ωB97X-D3(BJ) run on gaseous As(SiH3), name: (silyl)arsenic finished: ZPE = 0.676 eV, lowest harmonic vibrational wavenumber = 380 cm^-1, highest normal-mode frequency (harmonic) = 2241 cm^-1
r²SCAN ΔSCF run on amorphous In-Ga-Zn oxide (In:Ga:Zn = 1:3:6), Ga atom (with a share of the trapped electrons; neighbours O at 1.97, 1.97 and 1.98 Å; H at 1.88 Å; nearest metal Zn at 2.37 Å; 1.82 Å from the defect) at an O vacancy holding one H (charge -1; as H on metal; the missing O was bonded to 2 Ga and 1 Zn; nearest metals Ga at 1.8 Å, Zn at 2.0 Å, Ga at 2.4 Å, Zn at 2.5 Å and Zn at 3.1 Å) (remark: not checked against measurements; a learned potential made the glass; it may ionize in a larger cell; metals trap two of the electrons, and in HSE06 such forms are almost never as stable as charge +1; without the cell's charged background, about 0.2 eV higher per unit of positive charge) finished: Ga 2p core-level binding energy shift relative to the Ga average in the defect-free film = -0.80 eV
PBE0-D3(BJ)//ωB97X-D3(BJ) run on gas-phase DEA channel Si₂H₃ + e⁻ → SiH₂ + SiH⁻, parent molecule: disilenyl radical (remark: not checked against measurements) finished: thermodynamic energy threshold E_thr at 0 K = 1.33 eV
B2GP-PLYP-D3(BJ)//ωB97X-D3(BJ) run on ZrCl₃(PH₃) + Cl⁻ channel of DEA to gaseous ZrCl₄(PH₃) (remark: not checked against measurements) finished: thermodynamic energy threshold E_thr at 0 K = 1.26 eV
r²SCAN+rVV10 run on clean (0001) surface of cobalt, reaction C6H6N* + H2 → aniline + H* at a full inhibitor layer of aniline (bound by aniline → C6H6N* + ½ H2; 2.0 per nm²), 1.47 nm² supercell finished: H–N separation at the saddle point for the bond that forms = 1.47 Å, transition-state distance of the cleaved H-H bond = 0.93 Å, N-Co interatomic distance at the TS geometry (shorter of two bonds broken in the reaction) = 2.07 Å, longer of the two scissile N–Co bond lengths in the TS geometry = 3.02 Å, C-Co interatomic distance at the TS geometry (min. of 6 bonds broken in the reaction) = 2.07 Å, longest carbon–cobalt distance in the transition state among the 6 such bonds broken in the reaction = 2.48 Å
HSE06 run on 4H-silicon carbide in #186, Zn_C defect, polytype 4H, h site of the C sublattice, defect charge -1, spin moment 1 μB (remark: rough, as its electronic state depends on the k-points) finished: distance between Zn and its 2 nearest Si neighbours = 2.11 Å, force constant k of the Zn–Si stretch (2 nearest Si atoms) = 15.4 eV/Å², Zn–Si distance (3rd nearest Si atom) = 2.11 Å, Zn–Si stretching force constant for the 3rd nearest Si atom = 14.0 eV/Å², Zn–Si distance (4th nearest Si atom) = 2.14 Å, k_stretch(Zn–Si) for the 4th nearest Si = 12.4 eV/Å²
transition-state theory on HSE06-D3(BJ)//r²SCAN+rVV10 run on amorphous Ta₂O₅ with 4.7 OH/nm², reaction [C2H3O2]H* + Ru(EtCp)2 → [C2H3O2]Ru(EtCp)* + EtCpH (Ru(EtCp)2 = bis(ethylcyclopentadienyl)ruthenium) at a full inhibitor layer of acetic acid (bound by AcOH + OH* → C2H3O2* + H2O; 3.9 per nm²), 10 Pa gas pressure, 1.27 nm² cell (remark: not checked against measurements; one patch of a glass that a learned potential made; the reference layer relaxed to a lower form; the slab has a lower form; with estimated vibrations) finished: log10 of the site-normalised net rate (s⁻¹) at 150 °C, parallel reactions not considered = -12.4, log10 of the site-normalised net rate (s⁻¹) at 250 °C, parallel reactions not considered = -10.0, log10 of the site-normalised net rate (s⁻¹) at 350 °C, parallel reactions not considered = -8.5
r²SCAN+rVV10 + spin-orbit coupling run on substitutional OH on the S site in freestanding single-layer 1T-ZrS₂ (remark: a shallow level, mostly set by the cell's size; depends on the cell's size; such values missed their lab check) finished: charge-state transition level (+/0) referenced to the VBM = 1.31 eV, donor ionization energy (+/0) = 0.19 eV, vacuum-aligned ε(+1/0) = -5.45 eV
one-shot HSE06 on r²SCAN+rVV10 orbitals and geometries run on antipolar Pbca HfO₂ (100) slab in vacuum (6 cation layers), orientation referred to a 10.0 Å × 5.2 Å × 5.0 Å cell, in-plane strain εxx = εyy = +1.5%, uncovered faces (remark: not checked against measurements) finished: parent-crystal energy at the film's strain, referenced to the bulk monoclinic P21/c phase at zero strain = 77.6 meV per cation
transition-state theory on r²SCAN+rVV10 (no better than guessing on published processes) run on clean (110) surface of molybdenum in comparison with amorphous SiO₂ bearing 4.1 OH per square nanometer, initial uptake of bis(tert-butylimido)bis(dimethylamido)molybdenum after the inhibitor bis(dimethylamino)dimethylsilane (100 Pa; a layer with a one-molecule gap in each cell wherever it stays), at 10 Pa precursor (remark: this method missed its lab check on sticking probabilities; first steps on ideal surfaces, not a film's selectivity; one patch of a glass that a learned potential made; the slab has a lower form; this approach missed its lab check on selectivity; uptake on Mo(110) is rough; uptake on SiO2 is rough) finished: orders of magnitude by which uptake on Mo(110) is faster than on SiO₂ at 150 °C = 6.8
r²SCAN run on Lu,Ta-codoped polar orthorhombic HfO₂ (Pca2₁) with 6.25% Lu and 6.25% Ta on the cation sites, fully relaxed at zero stress, one Hf₂₈Lu₂Ta₂O₆₄ special quasirandom structure, uniform switching path that exchanges the polar and spacer layers (remark: not checked against measurements) finished: ΔE between final and initial polarization states, E_final − E_initial, with dopants kept on their original sites = -1.3 meV per formula unit, ½ΔP on switching, c-axis component = 52.0 μC cm⁻²
transition-state theory on rev-vdW-DF2//r²SCAN+rVV10 run on amorphous SiO2 with 4.1 OH per nm², reaction O-H* + Hf(NMe2)4 → O-Hf(NMe2)3* + HNMe2 (Hf(NMe2)4 = tetrakis(dimethylamido)hafnium) at a full inhibitor layer of pivalic acid (bound by tBuCOOH + OH* → C5H9O2* + H2O; 2.8 per nm²), less one molecule per cell,, 1.45 nm² cell, gas at 10 Pa (remark: not checked against measurements; from a constrained structure, not a true saddle; one patch of a glass that a learned potential made; the slab has a lower form; the true top may be higher; with estimated vibrations) finished: log10 of the site-normalised net rate (s⁻¹) at 150 °C, parallel reactions not considered = -1.9, log10 of the site-normalised net rate (s⁻¹) at 250 °C, parallel reactions not considered = -2.5, log10 of the site-normalised net rate (s⁻¹) at 350 °C, parallel reactions not considered = -3.0
PBEsol run on ZrCoP in Pnma, r2SCAN structure, axes b < a < c finished: average carrier speed at the Fermi level = 2.40 ×10⁵ m/s
rev-vdW-DF2 run on formation of cyclo[C(CHCH₂)CHCHCHCHCH]* and H* from cyclo[C(CHCH₃)CHCHCHCHCH]* on the Mo(111) facet (remark: this method missed its lab check) finished: forward barrier Ea,fwd, referenced to the adsorbed reactant = 0.41 eV
r²SCAN+rVV10 run on pristine ruthenium (0001) substrate, C atom (in C2H6Pt; bonded to 3 H and Pt; one of 2 alike) of reacted Pt(MeCp)Me3 (split into C2H6Pt (on Ru), C6H7 (on Ru) and CH3 (on Ru)), surface coverage 0.99 nm⁻² (remark: other products may be lower) finished: bond length d(C-H) = 1.09 Å, bond length d(C-Pt) = 2.05 Å, height above the topmost non-hydrogen atom of the adsorbate-free surface = 3.8 Å
r²SCAN run on Cu/Ru/Cu trilayer of fcc Cu(111) and hcp Ru(0001), the Ru being 7 atomic planes thick, stack listed bottom to top, 13:12:13 surface unit cells, maximum strain 1.8%, twist between close-packed rows of successive crystals 16° then 16°, leads aligned (remark: an idealized interface) finished: interface distance d_int between Ru and the bottom Cu = 2.29 Å, minimum Cu–Ru separation between Ru and the underlying Cu = 2.46 Å
r²SCAN run on SrPdAs in P63/mmc, r2SCAN structure finished: average carrier speed at the Fermi level = 7.32 ×10⁵ m/s
r²SCAN+rVV10 run on bare (110) face of RuAl, surface Al atom (bonded to 6 Ru and 4 Al, and to Cl and W of the adsorbate; level with the adsorbate-free surface's top heavy atom) beside reacted WOCl4 (split into Cl3OW (on Al and Ru) and Cl (on Al and Ru)), surface coverage 1.00 nm⁻² (remark: other products may be lower) finished: shortest Al-Ru bond distance = 2.52 Å, max. Al-Ru bond distance = 2.63 Å, lower end of the Al–Al bond-length range = 2.92 Å, maximum Al–Al bond length = 3.00 Å, r(Al_surf–Cl_ads) = 2.46 Å, r(Al_surf–W_ads) = 3.20 Å
r²SCAN run on In-Ga-Zn oxide (amorphous, 10:1:1 metal atomic ratio), O atom (bonded to 3 In at 2.04 to 2.17 Å), quenched, defect-free, sample ID 4 (remark: such values missed their lab check; a learned potential made the glass) finished: NQCC C_Q for ¹⁷O = 5.01 MHz, asymmetry parameter of the nuclear quadrupole interaction = 0.34
r²SCAN-D4//ωB97X-D3(BJ) run on gaseous MnF2, name: manganese difluoride (remark: not checked against measurements) finished: ionisation energy (vertical) = 11.27 eV, adiabatic ionization energy = 10.67 eV, vertical EA = 0.99 eV, electron affinity (adiabatic) = 0.99 eV, VDE (anion) = 1.06 eV
CCSD(T)//PBE0-D3(BJ) run on the gas-phase reaction GeH3(hmds) → GeH3 + hmds, hmds: bis(trimethylsilyl)amido (remark: not checked against measurements) finished: ΔH_diss(298 K) of the bond = 378.0 kJ mol⁻¹
LAK on r²SCAN geometries run on In-Ga-Zn oxide (amorphous, 2:3:1 metal atomic ratio), O atom (neighbours Ga at 1.86 Å (which has 4 O), Ga at 2.04 Å (4 O), Zn at 2.13 Å (4 O), In at 2.20 Å (6 O); 2.71 Å from the defect) at an O vacancy holding two H (charge 0; as two H on metals; the missing O was bonded to 1 In and 2 Ga; nearest metals Ga at 1.8 Å, In at 2.1 Å, Ga at 2.5 Å, Zn at 3.3 Å and Ga at 3.4 Å) (remark: such values missed their lab check; a learned potential made the glass) finished: NQCC C_Q for ¹⁷O = -2.76 MHz, asymmetry parameter of the nuclear quadrupole interaction = 0.43
scalar-relativistic PBE0 run on two-atom system of uncharged Co and W in free space, lowest state found, impact parameter b = 0, vs. Ecm (remark: not checked against measurements) finished: minimum internuclear distance at a collision energy of 300 eV = 0.845 Å, minimum internuclear distance at a collision energy of 1000 eV = 0.641 Å, minimum internuclear distance at a collision energy of 3000 eV = 0.4668 Å
r²SCAN run on nonpolar orthorhombic Pbcn polymorph of HfO₂ at cation fractions of 3.12% Gd and 3.12% Ta, fully relaxed, single Hf₃₀GdTaO₆₄ SQS (remark: not checked against measurements) finished: minimum pseudocubic lattice parameter = 4.917 Å, intermediate pseudocubic lattice constant = 5.228 Å, longest pseudocubic lattice parameter = 5.744 Å